DFT results

[WC] NiCo₃Si₈ (Pm3̄m), +4.5% biaxial strain in the (110) plane: electronic DOS in a window of about ±0.4 eV centered on the Fermi energy = 0.321 states/eV per atom, strain energy per atom = 43.65 meV per atom, average in-plane stress (σ_xx + σ_yy)/2 (tensile > 0) = 10.04 GPa
[LDA] Zr5TiN6 (P-3m1): electronic DOS in a window of about ±0.4 eV centered on the Fermi energy = 0.358 states/eV per atom
[HSE] Sn₄InCa (C2/m): electronic DOS in a window of about ±0.4 eV centered on the Fermi energy = 0.377 states/eV per atom
[BEEF-vdW] CuVTiTa (Ama2): electronic DOS in a window of about ±0.4 eV centered on the Fermi energy = 1.121 states/eV per atom, energy relative to the composition-weighted average of Ti₂VCu and Ta₂VCu in their P42/mmc forms = -19.68 meV per atom